compound, symmetry, functional, calculated min. direct gap [eV]
LiGaSTe, "Cc, #9", LAK, 2.836